Calculated properties

Pb2TiSnO6 (Fm-3m) (+1% [001] uniaxial strain) was studied in PBE, where its calculated minimum direct band gap equals 2.509 eV.